Crystal, Space group, Functional, Result, measured
C7H7CuINO, P212121, r²SCAN+rVV10, bandgap pressure coefficient α_P -183 meV/GPa; calculated derivative of the band gap with respect to ln V 2.24 eV; calculated a_V (lowest direct gap) 2.24 eV; hydrostatic bulk modulus 12.3 GPa, -
tetragonal Sr5Ag2O8, "I4/mmm, No. 139", DFT (r2SCAN), bandgap pressure coefficient α_P 9.5 meV/GPa; calculated derivative of the band gap with respect to ln V -0.94 eV; calculated a_V (lowest direct gap) -0.73 eV; hydrostatic bulk modulus 98.6 GPa, -
hexagonal NaNbO2, "P6_3/mmc, No. 194", DFT (r2SCAN), bandgap pressure coefficient α_P 16.1 meV/GPa; calculated derivative of the band gap with respect to ln V -2.55 eV; calculated a_V (lowest direct gap) -1.24 eV; hydrostatic bulk modulus 158 GPa, -
Tl3Ga9O2S13, P-6, DFT (r2SCAN), bandgap pressure coefficient α_P 73.8 meV/GPa; calculated derivative of the band gap with respect to ln V -2.87 eV; calculated a_V (lowest direct gap) -2.40 eV; hydrostatic bulk modulus 39.0 GPa, -
orthorhombic ZnSnSbP, "I2_12_12_1, No. 24", r²SCAN+rVV10, bandgap pressure coefficient α_P 45.0 meV/GPa; calculated derivative of the band gap with respect to ln V -2.73 eV; calculated a_V (lowest direct gap) -2.73 eV; hydrostatic bulk modulus 60.6 GPa, -
orthorhombic Sr2MnSnSe5, "Cmc2_1, No. 36", r²SCAN+rVV10, bandgap pressure coefficient α_P -46.2 meV/GPa; calculated derivative of the band gap with respect to ln V 1.73 eV; calculated a_V (lowest direct gap) 1.92 eV; fractional change in magnetic moment per fractional change in volume 0.12; hydrostatic bulk modulus 37.5 GPa, -
Rb3VS4, Pnma, r²SCAN+rVV10, bandgap pressure coefficient α_P -1.3 meV/GPa; calculated derivative of the band gap with respect to ln V 0.03 eV; calculated a_V (lowest direct gap) 0.03 eV; hydrostatic bulk modulus 21.3 GPa, -
trigonal AgNbMoO6, "P-31c, No. 163", DFT (r2SCAN), bandgap pressure coefficient α_P -44.8 meV/GPa; calculated derivative of the band gap with respect to ln V 2.89 eV; calculated a_V (lowest direct gap) 2.55 eV; hydrostatic bulk modulus 64.6 GPa, -
monoclinic GaAlSe3, "Cc, No. 9", r²SCAN+rVV10, bandgap pressure coefficient α_P 21.2 meV/GPa; calculated derivative of the band gap with respect to ln V -0.81 eV; calculated a_V (lowest direct gap) -2.18 eV; hydrostatic bulk modulus 38.1 GPa, -
monoclinic Cs2KPaS4, "P2/m, No. 10", r²SCAN+rVV10, bandgap pressure coefficient α_P 19.0 meV/GPa; calculated derivative of the band gap with respect to ln V -0.60 eV; calculated a_V (lowest direct gap) -0.67 eV; hydrostatic bulk modulus 31.4 GPa, -
monoclinic MnSbS2Br, "C2/m, No. 12", r²SCAN+rVV10, bandgap pressure coefficient α_P 4.9 meV/GPa; calculated derivative of the band gap with respect to ln V -0.20 eV; calculated a_V (lowest direct gap) -1.09 eV; fractional change in magnetic moment per fractional change in volume 0.12; hydrostatic bulk modulus 40.6 GPa, -
LiSr4B3N6, Im-3m, DFT (r2SCAN), bandgap pressure coefficient α_P 36.1 meV/GPa; calculated derivative of the band gap with respect to ln V -2.87 eV; calculated a_V (lowest direct gap) -4.71 eV; hydrostatic bulk modulus 79.4 GPa, -
ZnCrO4, C2/m, DFT (r2SCAN), bandgap pressure coefficient α_P -8.7 meV/GPa; calculated derivative of the band gap with respect to ln V 0.96 eV; calculated a_V (lowest direct gap) 0.96 eV; hydrostatic bulk modulus 110 GPa, -
triclinic V4OF11, "P1, No. 1", r²SCAN+U, bandgap pressure coefficient α_P -28.9 meV/GPa; calculated derivative of the band gap with respect to ln V 0.70 eV; fractional change in magnetic moment per fractional change in volume 0.04; hydrostatic bulk modulus 24.1 GPa, -
InSe3, P1, r²SCAN+rVV10, bandgap pressure coefficient α_P -21.1 meV/GPa; calculated derivative of the band gap with respect to ln V 0.39 eV; calculated a_V (lowest direct gap) 0.14 eV; hydrostatic bulk modulus 18.3 GPa, -
monoclinic C8H8Cl2O6, "P2_1/c, No. 14", r²SCAN+rVV10, bandgap pressure coefficient α_P -87.0 meV/GPa; calculated derivative of the band gap with respect to ln V 1.35 eV; calculated a_V (lowest direct gap) 1.35 eV; hydrostatic bulk modulus 15.5 GPa, -
tetragonal SeO2 (selenium(IV) oxide), "P4_12_12, No. 92", DFT (r2SCAN), bandgap pressure coefficient α_P 120 meV/GPa; calculated derivative of the band gap with respect to ln V -2.41 eV; calculated a_V (lowest direct gap) -2.41 eV; hydrostatic bulk modulus 20.0 GPa, -
triclinic MnC12N4H8Se2Cl2, "P-1, No. 2", r²SCAN+rVV10, bandgap pressure coefficient α_P -45.4 meV/GPa; calculated derivative of the band gap with respect to ln V 0.73 eV; calculated a_V (lowest direct gap) 0.58 eV; fractional change in magnetic moment per fractional change in volume 0.03; hydrostatic bulk modulus 16.2 GPa, -
α-caesium chloride, -, r²SCAN+rVV10, bandgap pressure coefficient α_P -50.5 meV/GPa; calculated derivative of the band gap with respect to ln V 1.07 eV; calculated a_V (lowest direct gap) 1.07 eV; hydrostatic bulk modulus 21.2 GPa, "bulk modulus = 17.3 GPa (CsCl structure, 300 K)"
rhombohedral Li3RhF6, "R-3, No. 148", DFT (r2SCAN), bandgap pressure coefficient α_P 22.2 meV/GPa; calculated derivative of the band gap with respect to ln V -1.26 eV; calculated a_V (lowest direct gap) -0.96 eV; hydrostatic bulk modulus 56.6 GPa, -
monoclinic Sr2CrF8, "C2/m, No. 12", r²SCAN+U, bandgap pressure coefficient α_P -4.4 meV/GPa; calculated derivative of the band gap with respect to ln V 0.27 eV; calculated a_V (lowest direct gap) 0.25 eV; fractional change in magnetic moment per fractional change in volume 0.07; hydrostatic bulk modulus 62.1 GPa, -
orthorhombic SrYCuSe2S, "Cmcm, No. 63", DFT (r2SCAN), bandgap pressure coefficient α_P -28.2 meV/GPa; calculated derivative of the band gap with respect to ln V 1.62 eV; calculated a_V (lowest direct gap) 0.28 eV; hydrostatic bulk modulus 57.4 GPa, -
orthorhombic (H3O)NO3 (hydronium nitrate), "Pna2_1, No. 33", r²SCAN+rVV10, bandgap pressure coefficient α_P -10.0 meV/GPa; calculated derivative of the band gap with respect to ln V 0.17 eV; calculated a_V (lowest direct gap) 0.04 eV; hydrostatic bulk modulus 16.8 GPa, -
HgS2O7, P21/c, DFT (r2SCAN), bandgap pressure coefficient α_P 53.2 meV/GPa; calculated derivative of the band gap with respect to ln V -1.13 eV; calculated a_V (lowest direct gap) -1.35 eV; hydrostatic bulk modulus 21.3 GPa, -